First-principles data

## GaV2Te4 (C2/m)
r2SCAN+rVV10 results
resistivity times mean free path along worst axis: 125 ×10⁻¹⁶ Ω m²